compound; symmetry; method; remark; result
fcc Ag; -; WC; doubtful; density of states within about 0.2 eV of the Fermi energy 0.263 states/eV per atom
InSn; Cmme; DFT (PBE); -; atomic volume 28 Å3/atom